We ran HSE06 on r²SCAN+rVV10 geometries on a vacuum-separated Hf0.5Zr0.5O2 (111) slab containing 2 cation planes and constructed from the non-centrosymmetric orthorhombic structure (space group Pca2_1) ([001] polar axis, Hf and Zr on alternating atomic planes, pristine surfaces) (remark: not checked against measurements; the k-mesh can miss a band edge) and found that its χ (bulk CBM, P⁺ surface) is 1.87 eV and its bulk-referenced electron affinity (negative polarization face) is 2.68 eV.
We ran one-shot HSE06 on r²SCAN+rVV10 orbitals and geometries on a free-standing (010) film of 6 cation layers cut from monoclinic (P21/c) ZrO2 (with 2 NH3 taken up on each face per 27 Å² cell) (remark: not checked against measurements; sensitive to the arrangement of H; the k-mesh can miss a band edge) and found that its E_vac − E_CBM(bulk) averaged over both faces is 0.24 eV.
We ran one-shot HSE06 on r²SCAN+rVV10 orbitals and geometries on a free-standing (011) slab of monoclinic (P21/c) HfO2 with 8 cation layers (2 O per face in a 37 Å² surface unit cell, each replaced with 2 F) (remark: not checked against measurements; the k-mesh can miss a band edge) and found that its E_vac − E_CBM(bulk) averaged over both faces is 4.74 eV.